Formula; Case; Functional; Remark; ΔRA relative to the clean boundary [fΩ m²]; Specific resistance (resistance × area) [fΩ m²]; 1 − T̄ (T̄ = mean electron transmission probability) [%]; Areal Landauer conductance [×10¹⁵ S/m²]
O at the Σ = 9 (114)[1-10] symmetric tilt grain boundary in bcc W; interstitial occupancy, solute areal density of 2.35×10¹⁴ cm⁻²; PBEsol with spin–orbit coupling + Landauer transport; "the same calculation in r2SCAN missed its lab check on pure metals' clean boundaries; the functionals differ widely on the added resistance; may not be converged"; 0.010; 1.61; 56.4; 0.3515